Compound & Symmetry & System & Method & Remark & Result \\
\hline
monoclinic HfO2 & - & Sc(Hf)–F(O), charge +1, spin 1/2, on the O site with 3 Hf at a mean 2.08 Å, about C1 symmetry, nucleus: Hf with 7 O at 2.04 to 2.23 Å, 2.17 Å from the atom with the most spin & PBEsol on HSE06 geometries & - & N↑ − N↓ in the atom's Voronoi cell -0.011 electrons \\
ordered Hf0.5Zr0.5O2 & Pc & H(i)–La(Zr), polar orthorhombic phase, Hf and Zr in alternate (001) planes, charge +1, spin 1/2, about C1 symmetry, nucleus: La with 8 O at 2.30 to 2.91 Å and 1 H at 2.92 Å, part of the defect, 2.31 Å from the atom with the most spin & HSE06 hybrid DFT & a lower, rearranged state exists & N↑ − N↓ in the atom's Voronoi cell 0.032 electrons; Ns↑ − Ns↓ in the atom's PAW sphere 0.004 electrons; l = 1 component of the spin population in the atom's PAW sphere 0.019 electrons; atomic d spin population ρd (PAW sphere) 0.007 electrons; f-orbital spin population in the atom's PAW sphere 0.005 electrons \\